First-principles data

At the rev-vdW-DF2 level, the ALD surface step HCOOH* + F* → HCOO* + HF* on Mo(110) with 10.7 nm⁻² of preadsorbed F (1.12 nm² surface supercell) (remark: this method missed its lab check on clean surfaces' barriers; the layer rearranges into a higher form than its reference, and a lower one may exist; the layer has a lower arrangement that the search missed) shows an activation barrier with respect to the separately adsorbed reactants of 0.51 eV.

According to rev-vdW-DF2, the reaction CCHCCHO* + O* → CCHCCO* + OH* on the Ru(101̄5) surface (remark: this method missed its lab check; a much lower path may exist) has an activation barrier with respect to the separately adsorbed reactants of 2.22 eV.